Computed values

compound	symmetry	case	functional	remark	result
unpassivated θ-TaN(0001), Ta-terminated	-	ordered monolayer of the thiol C18H38S (R-SH → RS* + ½ H2, R = octadecyl), Γ = 5.38 molecules nm⁻², 2/cell	rev-vdW-DF2	not checked against measurements	φ (uncoated substrate) 5.27 eV
amorphous In-Ga-Zn-O (In:Ga:Zn = 1:3:6)	-	Ga atom (bonded to 4 O; 3.77 Å from the defect) at an O vacancy with one H 2.9 Å away (charge -1; as H on metal; the missing O was bonded to 1 Ga and 2 Zn; the metals nearest to the vacant site are Ga at 1.5 Å, Zn at 1.7 Å, Zn at 1.8 Å, Zn at 2.7 Å and Ga at 3.3 Å)	r2SCAN	such values missed their lab check; a learned potential made the glass; metals trap two of the electrons, and in HSE06 such forms are almost never as stable as charge +1	⁷¹Ga quadrupole coupling constant (C_Q) -18.2 MHz; asymmetry parameter η of the electric field gradient tensor 0.60
trinickel silicide	Pm3̄m, #221	interstitial I atom (Iᵢ), most stable site, I takes a site of Si and pushes that atom out, I next to 12 Ni, host Ni/Si displaced off the lattice sites	r2SCAN	-	lowest of the three local vibrational mode energies of I (host atoms fixed) 18 meV; I vibrational energy ħω (middle of three modes, frozen host lattice) 20 meV; highest vibrational mode energy ħω of I (host atoms fixed) 22 meV
As at the Σ9 (114)[1-10] symmetric tilt grain boundary in bcc Mo	-	one solute atom per 0.84 nm²	PBEsol	only its sign in r2SCAN was checked against measurements	Rice-Wang change in work of separation per solute atom, solute at its most stable site on either fracture surface (negative if embrittling) -1.57 eV
a-InZnO (In:Zn = 1:2)	-	Zn atom (bonded to 5 O at 1.93 to 2.24 Å), defect-free quenched configuration #7	r2SCAN with semicore states	such values missed their lab check; a learned potential made the glass	⁶⁷Zn quadrupolar coupling constant C_Q -28.5 MHz
O diffusion along the Σ9 (221)[1-10] symmetric tilt grain boundary in bcc W	-	-	RPBE	the same calculation in r2SCAN missed its lab check	energy of substitutional O relative to the lowest-energy O configuration there 0.61 eV; energy difference between interstitial O and the most stable state of O there 0.00 eV
pristine (101̄0) surface of wurtzite ZnO	-	ordered monolayer of the carboxylic acid C11H5F17O2 (R-COOH → RCOO* + H*, R = 1H,1H,2H,2H-perfluorodecyl, H* on a surface anion)	BEEF-vdW on rev-vdW-DF2 geometries	this kind of calculation missed its lab check	surface coverage that minimizes the energy per molecule (out of 1.99, 2.39 and 2.98) 2.98 molecules/nm²
Si₂₂C₂₂O₃₃H₆₆ model of organosilicate glass (SiCOH) with a methyl-to-silicon ratio of 1	-	reaction Si-CH3 + HBr → Si-Br + CH4 of one molecule with one Si-CH3 bond, attack at the Si of one SiO3C1 unit, 1.84 Å bond picked for low saddle-point energy, leaving C attached to 3 H and 1 Si at 111°, 111° and 112° to this bond	transition-state theory on r2SCAN+rVV10	not checked against measurements; the glass is a bond-switching model; no tunnelling or back reaction	log10 of the pre-exponential factor in s⁻¹ at 900 °C, including the zero-point contribution 12.4
SiO₂(101) (α-cristobalite, 4.9 single silanols/nm²)	-	band of the bend of OH bonded to Si (the highest in wavenumber of 3 such; one mode per cell) at the reacting site after the step O-H* + SiPh(OMe)3 → O-SiPh(OMe)2* + MeOH, cell area 1.6 nm²	PBEsol	such values missed their lab check in r2SCAN+rVV10; another conformer than in r2SCAN+rVV10; the product may have lower forms	harmonic vibrational frequency 1050 1/cm
Si₀.₅Ge₀.₅(100)-2×1 with one H saturating the dangling bond of each dimer atom	-	etch step (*Ge)2(*SiH)Ge• + CF3I(g) → (*Ge)2(*SiH)GeI + CF3(g) (the dangling bond taking I from CF3I), 1.22 nm² surface cell	r2SCAN+rVV10	this method missed its lab check on barriers; no saddle was found; one random arrangement of the alloy; semilocal DFT tends to lower or remove radicals' barriers; the barrier from the intact adsorbed state is unknown	barrier height above the first point on the reaction path 0.00 eV; max(E_later − E_earlier) over all pairs of states on the reaction pathway, desorption included 0.14 eV
AlN(101̄0) passivated with one NH₂ group on every outermost Al and one H atom on every outermost N	-	band of the Al-N stretch of NH2 bonded to Al (mixed with the rock of NH2 bonded to Al; motion of the slab's own bonds; 5 modes per cell) at the reacting site after the step N-H* + MoO2Cl2 → N-MoO2Cl* + HCl, cell area 0.9 nm²	rev-vdW-DF2	the product may have lower forms	mean bond length ⟨r⟩ of the stretching bonds 1.836 Å
amorphous In-Ga-Zn oxide (In:Ga:Zn = 4:2:3)	-	O atom (neighbours Ga at 1.80 Å (which has 4 O), Zn at 2.08 Å (4 O), In at 2.12 Å (5 O)), defect-free, quenched sample 6, 1 eV broadening, energy scale calibrated to ZnO's measured peak	r2SCAN with half a core hole	not checked against measurements; a learned potential made the glass	O K-edge XANES peak height (absolute cross section, peak 1 of 3) 1.16 Mb; O K-edge XANES peak height (absolute cross section, 2nd of 3 peaks) 1.11 Mb; O K-edge XANES peak cross-section (peak 3 of 3) 0.47 Mb
a-InGaO (In:Ga = 1:1)	-	O atom (bonded to 1 In and 2 Ga; 3.12 Å from the defect) at an O vacancy with one H 2.4 Å away (charge -1; as H on metal; the missing O was bonded to 1 In and 2 Ga; the metals nearest to the vacant site are Ga at 1.3 Å, In at 1.9 Å, Ga at 2.2 Å, Ga at 3.6 Å and In at 3.6 Å)	r2SCAN	not checked against measurements; a learned potential made the glass; metals trap two of the electrons, and in HSE06 such forms are almost never as stable as charge +1; without the cell's charged background, about 0.2 eV higher per unit of positive charge; with the core hole its sign may differ	initial-state contribution to the O 1s binding energy shift from the average over O atoms in the defect-free film 0.47 eV; initial-state ΔBE(O 1s) vs. the same atom without the defect 0.32 eV
InAl3As4	P-43m	Zn on Al's site, an ordered alloy	DD-RSH-CAM	may be too deep; this method missed its lab check	(0/−) defect level above the top of the valence band 0.36 eV; (0/−) defect level below the bottom of the conduction band 1.90 eV
pseudomorphic Si₀.₅Ge₀.₅/Si(001)	-	Si vacancy (charge 0; 0.7 Å into the Si0.5Ge0.5 from the interface; nearest its centre are Si at 2.0 Å, Si at 2.0 Å and Ge at 2.1 Å) in a stack	PBEsol on HSE06 geometries	atoms' shifts narrowly missed their lab check; one small model of the interface	mean initial-state Si 2p core-electron binding energy shift (ΔCEBE) induced by the defect on 2 atoms lying 2.0 Å from its centre 0.43 eV; mean initial-state Ge 2p core-electron binding energy shift (ΔCEBE) induced by the defect on 2 atoms lying 2.1 Å from its centre 0.07 eV; mean initial-state Ge 2p core-electron binding energy shift (ΔCEBE) induced by the defect on 2 atoms lying 3.5 Å from its centre 0.11 eV; Si 2p ΔBE due to the defect (initial state, single atom, r = 3.6 Å from the defect centre) 0.25 eV; Ge 2p ΔBE due to the defect (initial state, single atom, r = 3.6 Å from the defect centre) 0.09 eV; mean initial-state Si 2p core-electron binding energy shift (ΔCEBE) induced by the defect on 3 atoms lying 3.8 Å from its centre -0.07 eV
otherwise H-covered Si(001)-2×1	-	band of the Si-Cl stretch of Cl bonded to Si (one mode per cell) at the reacting site before the step Cl* + H* → HCl(g) (with one atom from each of two neighbouring top atoms that aren't dimerised (SiH-Cl and SiH-H); each site atom also has an outer H), 2.4 nm² cell	r2SCAN+rVV10	not checked against measurements	out-of-plane IR intensity per cell 25 km/mol
inward diffusion of C at the Al-terminated γ-TiAl(110) surface	-	indices of the four-atom cell, 1.5 C atoms/nm², from its most stable site up to 2.15 Å deep to that 2.15 to 5 Å deep	r2SCAN+rVV10 on rescaled rev-vdW-DF2 geometries	not checked against measurements; the slab may have a lower magnetic state; a whole plane shifted sideways, so it may depend on the slab's size	overall ΔE‡ (no ZPE correction) 2.69 eV
ordered Ga₀.₈₇₅Al₀.₁₂₅As	F4̄3m, #216	interstitial Mg atom (Mgᵢ), atomically ordered alloy	r2SCAN with HSE06 band edges	a further charge may be stable; a lower state may be missing	highest stable charge state 2 e; minimum stable charge q_min 0.00 e
Ru(0001) + 1/4 ML O (hcp hollows, 2×2)	-	band of the rock of CH3 bonded to N (the highest in wavenumber of 3 such; one mode per cell) at the reacting site after the step SiMe3(NMe2) → SiMe3* + NMe2*, cell area 1.0 nm²	PBEsol	such values missed their lab check in r2SCAN+rVV10; the product may have lower forms	harmonic vibrational frequency 1160 1/cm
baddeleyite (zirconia)	-	substitutional N on the O site neighboring substitutional N on the O site (N_O–N_O), charge -1, spin 1/2, on the O site with 4 Zr at a mean 2.21 Å and the O site with 4 Zr at a mean 2.21 Å, about Ci symmetry, nucleus: O with 4 Zr at 2.15 to 2.30 Å, 2.79 Å from the atom with the most spin, mean of 2 alike	DD-PBE0 on HSE06 geometries	this charge is never the stable one; the sign means little, as η is near 1	oxygen-17 quadrupole coupling constant (QCC) 0.66 MHz
SiH₃Cl* ⟶ SiH₃* + Cl* on a 8.9 nm⁻² Cl-precovered, Si-terminated Mo₃Si(110) surface	-	surface cell area 1.35 nm²	harmonic transition-state theory on optB88-vdW//rev-vdW-DF2	the same calculation in rev-vdW-DF2 missed its lab check on clean surfaces' barriers; the layer rearranges into a higher form than its reference, and a lower one may exist; the saddle has no imaginary mode on a rigid slab; DFT didn't follow the whole path	log10 of the reverse rate constant in s⁻¹ at 300 °C, per site at unit coverages 3.8
reaction Ti(CH3)(NH2)Cp2* → Ti(CH3)Cp2* + NH2* on N/Ti-terminated TiN(100)	-	-	rev-vdW-DF2	this method puts whole depositions too far uphill	reaction energy with each species adsorbed separately 0.02 eV
the reaction CCHCHCC* → CHCHC* + C2* on Al/Cu-terminated η2-CuAl(001) (axes b < c < a)	-	-	harmonic transition-state theory on optB88-vdW//rev-vdW-DF2	the same calculation in rev-vdW-DF2 missed its lab check on barriers	200 °C forward rate constant, log10(k/s⁻¹) -5.4; 300 °C forward rate constant, log10(k/s⁻¹) -2.3; 400 °C forward rate constant, log10(k/s⁻¹) -0.1; log10 of the reverse rate constant in s⁻¹ at 300 °C, per site at unit coverages 7.6
(Ca, O)-codoped rock-salt AlN with 2.08% of the cations replaced by Ca and 2.08% of the anions by O	-	relaxed lattice parameters and positions (zero stress), one Al₄₇CaN₄₇O SQS, no configurational averaging	LDA	not checked against measurements	a-axis length 4.030 Å